Formula  Space group  Case  Method  Remark  Result
HfCrN  P4/nmm  -  PBEsol+DMFT  -  largest paramagnetic-state d-shell local moment at long times 0.348 μB; largest instantaneous d-shell moment m_inst 2.016 μB; quasiparticle mass enhancement factor m*/m_b 1.390
K2PdS2  Immm  -  PBEsol+DMFT  -  largest paramagnetic-state d-shell local moment at long times 0.000 μB; largest instantaneous d-shell moment m_inst 0.763 μB
LaMn2Al2C  P4/mmm  -  PBEsol+DMFT  doubtful: the result may owe much to the strain of another method's geometry  largest paramagnetic-state d-shell local moment at long times 1.035 μB; largest instantaneous d-shell moment m_inst 2.170 μB; quasiparticle mass enhancement factor m*/m_b 2.387
VCu2  Cmcm  on the lattice of VAu2  PBEsol+DMFT  -  largest paramagnetic-state d-shell local moment at long times 2.967 μB; largest instantaneous d-shell moment m_inst 3.248 μB
YTiB4  Immm  at the lattice parameters of YZrB4  PBEsol+DMFT  -  largest paramagnetic-state d-shell local moment at long times 0.106 μB; largest instantaneous d-shell moment m_inst 1.546 μB; quasiparticle mass enhancement factor m*/m_b 1.093
Ti6In2CN  Fm-3m  -  PBEsol+DMFT  -  largest paramagnetic-state d-shell local moment at long times 0.176 μB; largest instantaneous d-shell moment m_inst 1.618 μB; quasiparticle mass enhancement factor m*/m_b 1.305
CrMoPt4  P4/mmm  -  PBEsol+DMFT  -  largest paramagnetic-state d-shell local moment at long times 1.431 μB; largest instantaneous d-shell moment m_inst 2.505 μB; quasiparticle mass enhancement factor m*/m_b 1.746
ZrVO4  Pc  -  PBEsol+DMFT  -  largest paramagnetic-state d-shell local moment at long times 0.982 μB; largest instantaneous d-shell moment m_inst 1.545 μB
2H-MoTe2  P63/mmc  -  PBEsol+DMFT  -  largest paramagnetic-state d-shell local moment at long times 0.019 μB; largest instantaneous d-shell moment m_inst 1.787 μB
HfMoP  P-62m  at the lattice parameters of HfTiP  PBEsol+DMFT  -  largest paramagnetic-state d-shell local moment at long times 0.108 μB; largest instantaneous d-shell moment m_inst 1.714 μB; quasiparticle mass enhancement factor m*/m_b 1.092
MnSi2  Fm-3m  -  PBEsol+DMFT  -  largest paramagnetic-state d-shell local moment at long times 1.436 μB; largest instantaneous d-shell moment m_inst 2.212 μB; quasiparticle mass enhancement factor m*/m_b 3.533
Ti2VB2  P4/mbm  -  PBEsol+DMFT  -  largest paramagnetic-state d-shell local moment at long times 0.746 μB; largest instantaneous d-shell moment m_inst 1.990 μB; quasiparticle mass enhancement factor m*/m_b 1.500
SnTi2Se6  R-3  -  PBEsol+DMFT  -  largest paramagnetic-state d-shell local moment at long times 0.052 μB; largest instantaneous d-shell moment m_inst 1.445 μB; quasiparticle mass enhancement factor m*/m_b 1.054
CaRu2GeAs  I4mm  (100) biaxial strain, ε = -0.5%  PBEsol+DMFT  -  largest paramagnetic-state d-shell local moment at long times 0.088 μB; largest instantaneous d-shell moment m_inst 1.430 μB; quasiparticle mass enhancement factor m*/m_b 1.119
PdSbAs  Pmn21  (001) biaxial strain, ε = +1.6%  PBEsol+DMFT  -  largest paramagnetic-state d-shell local moment at long times 0.021 μB; largest instantaneous d-shell moment m_inst 0.820 μB; quasiparticle mass enhancement factor m*/m_b 1.012
YFe2P2  I4/mmm  -  PBEsol+DMFT  -  largest paramagnetic-state d-shell local moment at long times 0.115 μB; largest instantaneous d-shell moment m_inst 1.650 μB; quasiparticle mass enhancement factor m*/m_b 1.232
Mn2CoGe  F-43m  (001) biaxial strain, ε = -3%  PBEsol+DMFT  -  largest paramagnetic-state d-shell local moment at long times 3.309 μB; largest instantaneous d-shell moment m_inst 3.517 μB
VFeF6  R-3  (0001) biaxial strain, ε = -2%  PBEsol+DMFT  -  largest paramagnetic-state d-shell local moment at long times 4.860 μB; largest instantaneous d-shell moment m_inst 4.873 μB
CaF2-type NiSi2  -  under +2.25% shear between [110] and [001]  PBEsol+DMFT  -  largest paramagnetic-state d-shell local moment at long times 0.035 μB; largest instantaneous d-shell moment m_inst 0.972 μB; quasiparticle mass enhancement factor m*/m_b 1.061
TaCrIr10  C2/m  -  PBEsol+DMFT  -  largest paramagnetic-state d-shell local moment at long times 0.804 μB; largest instantaneous d-shell moment m_inst 2.203 μB; quasiparticle mass enhancement factor m*/m_b 1.200
RhAu  I41/amd  -  PBEsol+DMFT  -  largest paramagnetic-state d-shell local moment at long times 0.360 μB; largest instantaneous d-shell moment m_inst 1.292 μB; quasiparticle mass enhancement factor m*/m_b 1.399
InRhTe2  R-3m  -  PBEsol+DMFT  -  largest paramagnetic-state d-shell local moment at long times 0.000 μB; largest instantaneous d-shell moment m_inst 1.109 μB; quasiparticle mass enhancement factor m*/m_b 1.014
NbAu2  P6/mmm  -  PBEsol+DMFT  -  largest paramagnetic-state d-shell local moment at long times 0.138 μB; largest instantaneous d-shell moment m_inst 1.776 μB; quasiparticle mass enhancement factor m*/m_b 1.120
Cu3Au-type PtNi3  -  -  PBEsol+DMFT  -  largest paramagnetic-state d-shell local moment at long times 0.327 μB; largest instantaneous d-shell moment m_inst 1.056 μB; quasiparticle mass enhancement factor m*/m_b 2.016